DFT results

r2SCAN+rVV10 gives Sr2PtAs2 (C2/m, no. 12) a bulk modulus of 61 GPa.

r2SCAN predicts that Zr2TiIn (C2/m, no. 12) has a plasma frequency of 1.85 eV, a rms Fermi velocity of 1.85 ×10⁵ m/s, a resistivity times mean free path of 29.4 ×10⁻¹⁶ Ω m², a lowest plasma frequency of 1.51 eV, a highest plasma frequency of 2.09 eV and a resistivity times mean free path along best axis of 25.3 ×10⁻¹⁶ Ω m².

r2SCAN gives Sr2Ag2Au (C2/m) an absorption of a small sphere in water (400 to 700 nm) of 32 μm²/μm³ and an absorption of a small sphere in water (700 to 1350 nm) of 7.7 μm²/μm³.

r2SCAN gives calcium tellurate (I41/a, no. 88) a gap slope with pressure of 17.9 meV/GPa, a theoretical gap slope with log volume of -1.53 eV, a theoretical least direct gap slope with log volume of -1.53 eV and a hydrostatic bulk modulus of 85.3 GPa.

r2SCAN gives EuAgSeF (P4/nmm, no. 129) a field gradient Vzz (Se) of 9.45 ×10²¹ V/m², a field gradient's asymmetry (Se) of 0.00, a field gradient Vzz (F) of 0.28 ×10²¹ V/m² and a field gradient's asymmetry (F) of 0.00.

r2SCAN gives Ca4Pt2Au (R-3m) a permittivity at 633 nm (ε1) of -2.1 and a permittivity at 633 nm (ε2) of 8.6.

r2SCAN predicts that Ca2Ga3Ge (Cm, no. 8) has a nearest neighbours (Ga–Ga) of 2.59 Å, a nearest neighbours (Ga–Ge) of 2.66 Å, a nearest neighbours (Ca–Ga) of 3.08 Å and a nearest neighbours (Ca–Ge) of 3.10 Å.

r2SCAN shifted to the HSE06 gap predicts that Li2Rh2GeO6 (C2/m, no. 12) has a refractive index at long wavelengths of 2.17, an electronic permittivity of 4.71, a refractive index at 589 nm of 2.24, a birefringence at long wavelengths of 0.301, a birefringence at 589 nm of 0.339 and a Abbe number of 24.

r2SCAN gives La2Cu3InGe4 (P-4m2, no. 115) a states at the Fermi level per eV per atom of its element (Ge 4p) of 0.18.

r2SCAN predicts that Ca2Pd4InSn3 (P-4m2, no. 115) has a shear modulus of 15.9 GPa, a Young's modulus of 44.8 GPa, a Poisson ratio of 0.41, a density of 7.30 g/cm³, a hydrostatic bulk modulus of 81.7 GPa and a universal anisotropy index of 0.40.

HSE06 gives GaTiV3Se8 (R3m) a theoretical band gap of 0.86 eV.

r2SCAN gives Sc4TiAl5 (P4/mmm, no. 123) a states at the Fermi level per eV per atom of its element (Sc 3d) of 0.50, a states at the Fermi level per eV per atom of its element (Ti 3d) of 0.72 and a states at the Fermi level per eV per atom of its element (Al 3p) of 0.088.

r2SCAN gives Hf2Pd3Au3 (R32, no. 155) a mean interband ε2 from 800 to 2500 nm of 7.0.

r2SCAN shifted to the HSE06 gap predicts that Ti2CoRhBi2 (Pm) has a refractive index at long wavelengths of 4.42, an electronic permittivity of 19.6, a refractive index at 589 nm of 6.89, a birefringence at long wavelengths of 0.032, a birefringence at 589 nm of 0.468 and an onset of direct absorption at 1 per μm of 1.54 eV.

r2SCAN+U gives Mg3FeO4 (P-1, no. 2) a theoretical least direct gap of 3.03 eV.

r2SCAN predicts that Na4TmSc3Se8 (R-3m, no. 166) has an electron density of states mass of 1.6 m_e, an effective density of conduction states at 300 K of 5.1e+19 per cm³, a distance to the next conduction band of 0.00 eV, a hole mass of 0.63 m_e, a hole density of states mass of 1.4 m_e and an effective density of valence states at 300 K of 4.2e+19 per cm³.